First-principles data

- Ag4Al5 [C2/m, No. 12], Pb_Ag (next to 5 Ag and 7 Al), 1-in-12 replacement: r²SCAN N(E) within ~0.4 eV of EF 0.302 states/eV per atom
- Co5Ga4Mg [P4/mmm, No. 123]: r2SCAN+rVV10 calculated bandgap energy 0.0 eV
- Cu4MnPd4(110) surface [I4/mmm, No. 139], slab thickness = 11.1 Å: PBEsol+DMFT largest screened d-shell local moment in the paramagnetic phase 3.914 μ_B, maximum short-time (τ = 0) d-shell moment 4.012 μ_B
- AlBaFGe [P4/nmm, No. 129], Cu_i^{×}, supercell of 32 atoms: SCAN+rVV10 (remark: doubtful) total spin moment ms of the cell 0.333 μ_B, largest atomic spin magnetic moment 0.038 μ_B